Crystal & Symmetry & System & Theory & Remark & Result \\
\hline
Cs2MoOF5 & I4mm & (100) surface, 12.9 Å film & HSEsol & - & maximum atom-resolved spin moment 0.528 μB \\
TiNb$_{3}$Mo$_{2}$Al$_{4}$ & #1 & - & MS-B86bl & doubtful: it includes the strain energy of another functional's geometry & heat of formation -0.22 eV/atom \\
Hg$_{2}$Zn$_{5}$S$_{6}$Te & #160 & - & HISS & - & computed maximum gap around the Fermi energy 0.585 eV; computed electronic gap between occupied and empty levels 0.585 eV \\
HfFe$_{6}$Zn$_{6}$ & #12 & - & PBEsol & doubtful: it relaxed to a cell whose proportions differ from the given one's by over 8% & D(E) averaged from about 0.4 eV below to about 0.4 eV above E$_{F}$ 0.760 states/eV per atom; spin polarisation of the electronic states near the Fermi level -18.92 %; maximum atom-resolved spin moment 2.033 μB \\
Ba$_{3}$Al$_{5}$ & #194 & gallium replacing aluminum (Ga$_{\mathrm{Al}}$) (3-fold site), substituted fraction x = 1/20 & PBEsol & - & substitution energy E$_{sub}$ -0.48 eV \\
Si$_{7}$CGe$_{6}$ & #146 & boron replacing silicon (B$_{\mathrm{Si}}$) (site 3 of 3), substituted fraction x = 1/14 & PET-OMAD-S+D3(BJ) (machine-learned potential) & - & substitution energy E$_{sub}$ 0.37 eV \\
Y$_{3}$Ni$_{2}$AuIn$_{3}$ & #157 & lanthanum replacing yttrium (La$_{\mathrm{Y}}$), substituted fraction x = 1/9 & PBEsol & - & substitution energy E$_{sub}$ 0.20 eV \\
Ca$_{2}$MgRh$_{2}$(100) surface & #127 & 13.9 Å thin film & PBEsol & - & workfunction 3.00 eV \\
Ta5WRu6 & Immm & - & HISS & - & volume 15.4 Å3/atom \\
In$_{4}$Ga$_{3}$AlAs$_{8}$ & #6 & neutral indium vacancy (V$_{\mathrm{In}}$) (site 3 of 4), 32 atoms per supercell & PBEsol & doubtful: the moment doesn't fit the electron count, so bands are partly filled on this k-mesh & total spin moment per cell 0.781 μB; maximum atom-resolved spin moment 0.157 μB \\
Cu$_{2}$ZnSiSSe$_{3}$ & #8 & indium replacing zinc (In$_{\mathrm{Zn}}$), substituted fraction x = 1/4 & HSE06 & doubtful: it includes the strain energy of another functional's geometry & substitution energy E$_{sub}$ 1.57 eV \\
SrCa4Au2 & P21/m & - & PBEsol & - & Debye temperature from elastic wave velocities 157.2 K \\